First-principles data

formula	system	functional	remark	result
Ti segregated at the Σ9 (221)[1-10] symmetric tilt grain boundary in bcc W	one solute atom per 0.90 nm²	PBEsol	only its sign in r2SCAN was checked against measurements	Rice-Wang strengthening energy per solute atom (positive = strengthening, negative = embrittling), solute in its most stable site on either fracture surface -0.61 eV
a-GaZnO (Ga:Zn = 1:2)	O atom (neighbours Ga at 1.87 Å (which has 4 O), Zn at 1.97 Å (4 O), Zn at 2.03 Å (4 O), Zn at 2.43 Å (5 O); 2.29 Å from the defect) at an O vacancy (charge +2; the missing O was bonded to 1 Ga and 2 Zn; nearest metals Zn at 2.0 Å, Ga at 2.0 Å, Zn at 2.2 Å, Ga at 3.2 Å and Zn at 3.2 Å)	LAK with a full core hole on r2SCAN geometries	such values missed their lab check; a learned potential made the glass; includes a lasting rearrangement of the glass	O K-edge XAS onset shift vs. the same atom in the defect-free structure 0.13 eV; O K-edge NEXAFS centroid shift referenced to the same atom without the defect -0.76 eV
gallium phosphide	defect pair of a substitutional O impurity at the P site and a substitutional Mg impurity at the Ga site, charge -1, Cs symmetry, local vibrational mode: the 2nd highest of 3	r2SCAN	-	kinetic energy distribution (KED) fraction for the O atom in the defect 0.89; kinetic energy fraction of the mode localized on the larger contributor of the 2 Ga neighbors at 1.94 Å from the defect O 0.04; lower of the kinetic energy distribution (KED) fractions for the 2 gallium atoms 1.94 Å from the defect's oxygen 0.04; tilt of the defect O atom's oscillation direction away from ⟨110⟩ 1 °
surface reaction SiHF₂* → SiF₂* + H* over ZrSi₂(021), Si-terminated, axes c < a < b	-	harmonic transition-state theory on optB88-vdW//rev-vdW-DF2	the same calculation in rev-vdW-DF2 missed its lab check on barriers	log10 of the rate constant of the forward reaction in s⁻¹ at 200 °C 6.4; log10 of the rate constant of the forward reaction in s⁻¹ at 300 °C 7.5; log10 of the rate constant of the forward reaction in s⁻¹ at 400 °C 8.3; log10 kb (s⁻¹ per site, unit coverages) at 300 °C 4.4